Computed values

We ran r2SCAN meta-GGA on Cu2O3Sr (Cmmm, #65) and found that its density-of-states mass of conduction electrons is 6.2 m0, its effective density of states for electrons at T = 300 K is 3.8e+20 cm^-3, its energy offset of the next same-spin conduction band is 0.50 eV, its mh* is 1.3 m0, its DOS effective mass m*_DOS (holes) is 5.5 m0 and its effective density of states in the valence band at 300 K is 3.2e+20 cm^-3. We ran r2SCAN+rVV10 on As2InNaSr (C2/m, #12) and found that its density-of-states mass of conduction electrons is 0.11 m0, its effective density of states for electrons at T = 300 K is 9.7e+17 cm^-3, its CB1–CB2 separation is 0.70 eV, its mh* is 0.43 m0, its DOS effective mass m*_DOS (holes) is 1.2 m0 and its effective density of states in the valence band at 300 K is 3.2e+19 cm^-3. When Sr6Te5 (C2/m, #12) is calculated with r2SCAN+rVV10, the density-of-states mass of conduction electrons is 1.2 m0, the effective density of states for electrons at T = 300 K is 3.3e+19 cm^-3, the CB1–CB2 separation is 0.36 eV, the mh* is 3.2 m0, the DOS effective mass m*_DOS (holes) is 6.6 m0 and the effective density of states in the valence band at 300 K is 4.2e+20 cm^-3. When Bi6FeNb3O18 (P1) is calculated with r2SCAN+U, the density-of-states mass of conduction electrons is 5.5 m0, the effective density of states for electrons at T = 300 K is 3.2e+20 cm^-3, the energy offset of the next same-spin conduction band is 0.07 eV, the mh* is 5.3 m0, the DOS effective mass m*_DOS (holes) is 6.2 m0 and the effective density of states in the valence band at 300 K is 3.9e+20 cm^-3. When BiNpRb2Te4 (P2/m, #10) is calculated with r2SCAN+rVV10, the density-of-states mass of conduction electrons is 0.54 m0, the effective density of states for electrons at T = 300 K is 1e+19 cm^-3, the energy offset of the next same-spin conduction band is 0.00 eV, the mh* is 2.2 m0, the DOS effective mass m*_DOS (holes) is 2.3 m0 and the effective density of states in the valence band at 300 K is 8.5e+19 cm^-3. When AgTaWO6 (P-31c) is calculated with r2SCAN meta-GGA, the density-of-states mass of conduction electrons is 3.5 m0, the effective density of states for electrons at T = 300 K is 1.6e+20 cm^-3, the CB1–CB2 separation is 0.05 eV, the mh* is 1.3 m0, the DOS effective mass m*_DOS (holes) is 3.0 m0 and the effective density of states in the valence band at 300 K is 1.3e+20 cm^-3. When BaSe2 (Cm, #8) is calculated with r2SCAN+rVV10, the density-of-states mass of conduction electrons is 0.65 m0, the effective density of states for electrons at T = 300 K is 1.3e+19 cm^-3, the CB1–CB2 separation is 0.51 eV, the mh* is 1.2 m0, the DOS effective mass m*_DOS (holes) is 1.8 m0 and the effective density of states in the valence band at 300 K is 6.3e+19 cm^-3. We ran r2SCAN+rVV10 on K2S4Se5 (P1, #1) and found that its density-of-states mass of conduction electrons is 2.0 m0, its effective density of states for electrons at T = 300 K is 7.1e+19 cm^-3, its CB1–CB2 separation is 0.08 eV, its mh* is 4.6 m0, its DOS effective mass m*_DOS (holes) is 6.6 m0 and its effective density of states in the valence band at 300 K is 4.3e+20 cm^-3. When CaO12Pu3Rb2 (C2, #5) is calculated with r2SCAN meta-GGA, the density-of-states mass of conduction electrons is 11 m0, the effective density of states for electrons at T = 300 K is 9.7e+20 cm^-3, the energy offset of the next same-spin conduction band is 0.00 eV, the mh* is 11 m0, the DOS effective mass m*_DOS (holes) is 8.7 m0 and the effective density of states in the valence band at 300 K is 6.5e+20 cm^-3. When Li3Al2CrO6 (C2/m) is calculated with r2SCAN+U, the density-of-states mass of conduction electrons is 15 m0, the effective density of states for electrons at T = 300 K is 1.5e+21 cm^-3, the energy offset of the next same-spin conduction band is 0.00 eV, the mh* is 5.2 m0, the DOS effective mass m*_DOS (holes) is 5.6 m0 and the effective density of states in the valence band at 300 K is 3.3e+20 cm^-3. We ran r2SCAN+rVV10 on C4H13Cl2N5O2 (C2/c, #15) and found that its density-of-states mass of conduction electrons is 11 m0, its effective density of states for electrons at T = 300 K is 9.1e+20 cm^-3, its CB1–CB2 separation is 0.00 eV, its mh* is 5.5 m0, its DOS effective mass m*_DOS (holes) is 4.9 m0 and its effective density of states in the valence band at 300 K is 2.7e+20 cm^-3. We ran r2SCAN+rVV10 on I5LiTl4 (R-3m, #166) and found that its density-of-states mass of conduction electrons is 0.85 m0, its effective density of states for electrons at T = 300 K is 1.9e+19 cm^-3, its CB1–CB2 separation is 0.64 eV, its mh* is 0.39 m0, its DOS effective mass m*_DOS (holes) is 0.37 m0 and its effective density of states in the valence band at 300 K is 5.7e+18 cm^-3.